Calculated properties

[DFT-r2SCAN] PbMg2 (No. 164), (10-10) face, 14.7 Å thin film: computed band gap = 0.0 eV
[DFT-PBE] NiCdO2, sheet: computed band gap = 0.0 eV
[DFT-PBE] zincite (ZnO), (10-10) face, 8.5 Å thin film: computed band gap = 1.0 eV; vs measured: bulk ZnO (P63mc): band gap 3.2 eV (300 K)
[PBE0@PBE] MgZn2SeTe2 (Imm2), (100) surface, 4.3 Å film: computed band gap = 4.0 eV
[DFT-HSE06] hexagonal-diamond Ge (No. 194), (11-20) face, 12.0-Å-thick slab passivated with hydrogen: computed band gap = 1.5 eV
[HSE06@PBE] Bi2OSe2 (No. 129): computed band gap = 1.0 eV
[DFT-r2SCAN] Cu2Ni (No. 225), (111) face, 9.3 Å thin film: computed band gap = 0.0 eV
[PBE+D3] HgCdSSe (No. 160), (11-20) face, 4.2 Å thin film: computed band gap = 1.8 eV